DFT results

At the r²SCAN+rVV10 level, (001)-oriented polar orthorhombic Hf₀.₅Zr₀.₅O₂ (space group Pca2_1) between short-circuited oxygen-terminated IrO₂(100) electrodes (8 cation planes thick, ordered alloy, rutile IrO2 strained to fit the film, abrupt single-domain model, polarization counted from cubic fluorite, polarized from bottom to top, with one O vacancy in the outermost layer at the bottom interface, one per 79 Å², neutral cell, planes counted from the interface that the polarization points away from) (remark: not checked against measurements; the film became distorted at an interface) shows an average Bader charge of the cations in cation plane 7 of 2.66 e and an average Bader charge of the cations in cation plane 8 of 2.62 e.
At the r²SCAN+rVV10 level, a shorted capacitor of wurtzite Al0.67Sc0.33N (0001) between Pt(111) electrodes (16 cation planes thick, ordered alloy with zigzag chains of the rarer cation, fcc Pt strained to fit the film, abrupt single-domain model, planes counted from the interface that the polarization points away from) (remark: not checked against measurements) shows an average Bader charge of the cations in cation plane 7 of 2.23 e, an average Bader charge of the cations in cation plane 8 of 2.23 e, an average Bader charge of the cations in cation plane 9 of 2.23 e, an average Bader charge of the cations in cation plane 10 of 2.23 e, an average Bader charge of the cations in cation plane 11 of 2.23 e and an average Bader charge of the cations in cation plane 12 of 2.23 e.
According to r²SCAN+rVV10, a shorted capacitor of tetragonal (P4mm) PbTiO3 (001) between SrO-ended SrRuO3(001) electrodes (17 cation planes thick, ending in TiO2, cubic perovskite SrRuO3 strained to fit the film, abrupt single-domain model, with Al in place of all the outermost cations at its top interface, polarized toward the top interface, planes counted from the interface that the polarization points away from) (remark: not checked against measurements) has an average Bader charge of the cations in cation plane 7 of 2.30 e, an average Bader charge of the cations in cation plane 8 of 1.43 e, an average Bader charge of the cations in cation plane 9 of 2.30 e, an average Bader charge of the cations in cation plane 10 of 1.43 e, an average Bader charge of the cations in cation plane 11 of 2.30 e and an average Bader charge of the cations in cation plane 12 of 1.43 e.
At the r²SCAN+rVV10 level, a shorted capacitor of wurtzite Al0.67Sc0.33N (0001) on Ti-ended TiN(111) and under Ru(0001) (8 cation planes thick, ordered alloy with zigzag chains of the rarer cation, rock-salt TiN and hcp Ru strained to fit the film, abrupt single-domain model, polarized away from the top interface, planes counted from the interface that the polarization points away from) (remark: not checked against measurements; the bottom electrode is strained by up to 5.6%) shows an average Bader charge of the cations in cation plane 7 of 2.22 e and an average Bader charge of the cations in cation plane 8 of 1.76 e.